Compound	System	Theory	Remark	Result
amorphous In-Zn-O with In:Zn = 5:1	In atom (bonded to 6 O at 2.08 to 2.47 Å), defect-free, quenched sample 3	LAK on r2SCAN geometries	such values missed their lab check, which had only other elements; a learned potential made the glass	¹¹⁵In NMR quadrupolar coupling parameter C_Q -186 MHz
amorphous In-Ga-O with In:Ga = 1:2	In atom (bonded to 5 O; 3.91 Å from the defect) at interstitial H (charge +1; as a hydroxyl; nearest metals Ga at 2.4 Å, In at 2.8 Å, Ga at 2.8 Å, In at 3.0 Å and Ga at 3.1 Å)	DFT (r2SCAN)	such values missed their lab check, which had only other elements; a learned potential made the glass; the sign means little, as η is near 1	¹¹⁵In NMR quadrupolar coupling parameter C_Q -191 MHz; EFG tensor asymmetry 0.95
amorphous In-Zn-O with In:Zn = 2:1	In atom (bonded to 5 O; 3.78 Å from the defect) at an O vacancy (charge +2; the missing O was bonded to 1 In and 3 Zn; nearest metals Zn at 1.8 Å, Zn at 2.0 Å, In at 2.7 Å, Zn at 2.7 Å and In at 3.3 Å)	DFT (r2SCAN)	such values missed their lab check, which had only other elements; a learned potential made the glass	¹¹⁵In NMR quadrupolar coupling parameter C_Q -301 MHz; EFG tensor asymmetry 0.38
amorphous 2:3:1 indium-gallium-zinc oxide	In atom (bonded to 5 O; 2.47 Å from the defect) at an O vacancy (charge 0; the missing O was bonded to 2 Ga and 1 Zn; nearest metals Ga at 1.5 Å, Zn at 1.8 Å, In at 2.5 Å, Ga at 3.0 Å and Zn at 3.2 Å)	HSE06 on r2SCAN geometries	such values missed their lab check, which had only other elements; a learned potential made the glass; the sign means little, as η is near 1	¹¹⁵In NMR quadrupolar coupling parameter C_Q -328 MHz
amorphous In-Ga-O with In:Ga = 3:1	In atom (bonded to 5 O; to 6 O without the defect; 3.92 Å from the defect) at interstitial H (charge -1; as a hydroxyl; nearest metals In at 2.4 Å, In at 2.6 Å, In at 2.8 Å, In at 2.8 Å and In at 3.5 Å)	LAK on r2SCAN geometries	such values missed their lab check, which had only other elements; a learned potential made the glass; it may ionize in a larger cell; metals trap two of the electrons, and in HSE06 such forms are almost never as stable as charge +1; includes a lasting rearrangement of the glass	¹¹⁵In NMR quadrupolar coupling parameter C_Q -262 MHz
In2O3 in the amorphous phase	In atom (bonded to 5 O; 3.50 Å from the defect) at an O vacancy (charge +2; the missing O was bonded to 3 In; nearest metals In at 2.3 Å, In at 2.3 Å, In at 2.6 Å, In at 3.0 Å and In at 3.5 Å)	LAK on r2SCAN geometries	such values missed their lab check, which had only other elements; a learned potential made the glass; includes a lasting rearrangement of the glass	¹¹⁵In NMR quadrupolar coupling parameter C_Q 241 MHz
amorphous 10:1:1 indium-gallium-zinc oxide	In atom (bonded to 5 O at 2.04 to 2.15 Å), defect-free, quenched sample 5	r2SCAN with semicore states	such values missed their lab check, which had only other elements; a learned potential made the glass	¹¹⁵In NMR quadrupolar coupling parameter C_Q 188 MHz
amorphous In-Ga-Zn oxide (In:Ga:Zn = 4:1:1)	In atom (bonded to 5 O; to 6 O without the defect; 2.67 Å from the defect) at interstitial H (charge -1; as a hydroxyl; nearest metals In at 2.6 Å, In at 2.7 Å, In at 2.7 Å, In at 2.7 Å and In at 2.7 Å)	LAK on r2SCAN geometries	such values missed their lab check, which had only other elements; a learned potential made the glass; the structure isn't a minimum in HSE06; it may ionize in a larger cell; metals trap two of the electrons, and in HSE06 such forms are almost never as stable as charge +1	¹¹⁵In NMR quadrupolar coupling parameter C_Q 142 MHz
amorphous In-Ga-Zn oxide (In:Ga:Zn = 3:1:1)	In atom (bonded to 5 O; to 6 O without the defect; 2.99 Å from the defect) at interstitial H (charge -1; as a hydroxyl; nearest metals Zn at 2.3 Å, In at 2.5 Å, Zn at 2.5 Å, In at 2.7 Å and In at 3.0 Å)	DFT (r2SCAN)	such values missed their lab check, which had only other elements; a learned potential made the glass; metals trap two of the electrons, and in HSE06 such forms are almost never as stable as charge +1	¹¹⁵In NMR quadrupolar coupling parameter C_Q 187 MHz; EFG tensor asymmetry 0.42
amorphous In-Zn-O with In:Zn = 1:3	In atom (bonded to 6 O; 3.90 Å from the defect) at interstitial H (charge -1; as H on metal; nearest metals Zn at 1.7 Å, In at 1.9 Å, Zn at 2.2 Å, In at 2.5 Å and Zn at 2.9 Å)	DFT (r2SCAN)	such values missed their lab check, which had only other elements; a learned potential made the glass; usually not the lowest form at this charge	¹¹⁵In NMR quadrupolar coupling parameter C_Q -213 MHz; EFG tensor asymmetry 0.64
amorphous 2:1:2 indium-gallium-zinc oxide	In atom (bonded to 4 O; 3.82 Å from the defect) at an O vacancy (charge +2; the missing O was bonded to 1 In, 1 Ga and 1 Zn; nearest metals Zn at 2.7 Å, Zn at 2.7 Å, Ga at 2.8 Å, In at 3.1 Å and Ga at 3.6 Å)	DFT (r2SCAN)	such values missed their lab check, which had only other elements; a learned potential made the glass; includes a lasting rearrangement of the glass; the sign means little, as η is near 1	¹¹⁵In NMR quadrupolar coupling parameter C_Q 171 MHz; EFG tensor asymmetry 0.94
amorphous In-Ga-Zn oxide (In:Ga:Zn = 3:2:1)	In atom (bonded to 5 O at 2.04 to 2.27 Å), defect-free, quenched sample 7	r2SCAN with semicore states	such values missed their lab check, which had only other elements; a learned potential made the glass	¹¹⁵In NMR quadrupolar coupling parameter C_Q -287 MHz
amorphous In-Ga-O with In:Ga = 2:1	In atom (bonded to 6 O at 2.14 to 2.32 Å), defect-free, quenched sample 7	LAK on r2SCAN geometries	such values missed their lab check, which had only other elements; a learned potential made the glass; the sign means little, as η is near 1	¹¹⁵In NMR quadrupolar coupling parameter C_Q 133 MHz
amorphous In-Ga-Zn oxide (In:Ga:Zn = 2:1:3)	In atom (bonded to 5 O at 2.05 to 2.49 Å), defect-free, quenched sample 3	LAK on r2SCAN geometries	such values missed their lab check, which had only other elements; a learned potential made the glass	¹¹⁵In NMR quadrupolar coupling parameter C_Q -176 MHz
amorphous 2:1:1 indium-gallium-zinc oxide	In atom (bonded to 5 O; 3.18 Å from the defect) at two interstitial H from a split H2 (charge 0; as one H on metal and a hydroxyl; the metals nearest to either H are In at 1.7 Å, Zn at 2.5 Å, Ga at 2.6 Å, In at 2.6 Å and Ga at 3.0 Å)	LAK on r2SCAN geometries	such values missed their lab check, which had only other elements; a learned potential made the glass; the structure isn't a minimum in HSE06	¹¹⁵In NMR quadrupolar coupling parameter C_Q 287 MHz
amorphous In-Zn oxide (In:Zn = 1:1)	In atom (bonded to 4 O; 2.97 Å from the defect) at an O vacancy holding one H (charge +1; as H on metal; the missing O was bonded to 2 In and 2 Zn; nearest metals Zn at 1.9 Å, In at 2.1 Å, Zn at 2.6 Å, In at 3.0 Å and In at 3.6 Å)	LAK on r2SCAN geometries	such values missed their lab check, which had only other elements; a learned potential made the glass	¹¹⁵In NMR quadrupolar coupling parameter C_Q -337 MHz
amorphous 5:1:6 indium-gallium-zinc oxide	In atom (with a share of the trapped electrons; neighbours O at 2.11, 2.12 and 2.23 Å; H at 1.80 Å; nearest metal In at 2.99 Å; 1.53 Å from the defect) at an O vacancy holding one H (charge -1; as H on metal; the missing O was bonded to 4 In; nearest metals In at 1.5 Å, In at 2.1 Å, In at 2.2 Å, In at 2.5 Å and Zn at 3.7 Å)	LAK on r2SCAN geometries	such values missed their lab check, which had only other elements; a learned potential made the glass; it may ionize in a larger cell; metals trap two of the electrons, and in HSE06 such forms are almost never as stable as charge +1	¹¹⁵In NMR quadrupolar coupling parameter C_Q -142 MHz; EFG tensor asymmetry 0.89
amorphous 1:4:1 indium-gallium-zinc oxide	In atom (bonded to 6 O; 2.38 Å from the defect) at an O vacancy (charge +2; the missing O was bonded to 3 In and 1 Ga; nearest metals In at 2.4 Å, In at 2.5 Å, In at 2.5 Å, Ga at 2.5 Å and Ga at 3.2 Å)	LAK on r2SCAN geometries	such values missed their lab check, which had only other elements; a learned potential made the glass; includes a lasting rearrangement of the glass	¹¹⁵In NMR quadrupolar coupling parameter C_Q -206 MHz
amorphous 5:1:3 indium-gallium-zinc oxide	In atom (neighbours O at 2.07, 2.13, 2.14, 2.16 and 2.26 Å; nearest metal Zn at 3.09 Å; 3.61 Å from the defect) at interstitial H (charge +1; as a hydroxyl; nearest metals In at 2.5 Å, In at 2.6 Å, Zn at 2.6 Å, In at 2.7 Å and Zn at 2.7 Å)	LAK on r2SCAN geometries	such values missed their lab check, which had only other elements; a learned potential made the glass	¹¹⁵In NMR quadrupolar coupling parameter C_Q 266 MHz; EFG tensor asymmetry 0.79
amorphous 1:3:2 indium-gallium-zinc oxide	In atom (with a share of the trapped electrons; neighbours O at 2.09, 2.13 and 2.19 Å; nearest metal Zn at 2.59 Å; 1.83 Å from the defect) at an O vacancy (charge 0; the missing O was bonded to 2 In, 1 Ga and 1 Zn; nearest metals In at 1.8 Å, Zn at 1.9 Å, In at 2.3 Å, Zn at 3.2 Å and Ga at 3.2 Å)	DFT (r2SCAN)	such values missed their lab check, which had only other elements; a learned potential made the glass; includes a lasting rearrangement of the glass; the sign means little, as η is near 1	¹¹⁵In NMR quadrupolar coupling parameter C_Q 326 MHz; EFG tensor asymmetry 0.89
amorphous In-Zn oxide (In:Zn = 1:2)	In atom (bonded to 6 O at 2.16 to 2.51 Å), defect-free, quenched sample 3	r2SCAN with semicore states	such values missed their lab check, which had only other elements; a learned potential made the glass	¹¹⁵In NMR quadrupolar coupling parameter C_Q 196 MHz